Simulation summary

When Si: the Si(001) surface with 1 C, 3 O and 2 H added, structure 0c27e3 is calculated with PBEsol, the energy from the start is -0.30 eV.
We ran PBEsol on HfO2: polar orthorhombic HfO2 with 1 N, 1 Y and 1 H added, and 1 Hf and 1 O removed, in charge state −1, structure 8a64a1 and found that its energy from the start is -0.73 eV.